Calculated properties

Compound  Symmetry  Functional  Remark  Ratio of bulk to shear moduli (K/G)  Longitudinal elastic wave velocity (vl) [km/s]  Transverse acoustic velocity [km/s]  Average elastic wave velocity vm [km/s]  Debye temperature θD [K]  Lower limit of lattice thermal conductivity [W m⁻¹ K⁻¹]
MgSO₄  F-43m, no. 216  r2SCAN  -  4.99  7.13  2.83  3.21  353  0.97
SrAu₂Zn₉  I4₁/amd, no. 141  r2SCAN  metallic, and in good metals electrons carry most of the heat  2.21  4.03  2.14  2.39  278  0.71
Sc8IrGa2  C2/m  r2SCAN  metallic, and in good metals electrons carry most of the heat  2.16  5.02  2.68  3.00  323  0.76
LaRh3Cu2  P6/mmm  r2SCAN  metallic, and in good metals electrons carry most of the heat  2.52  4.95  2.53  2.83  331  0.86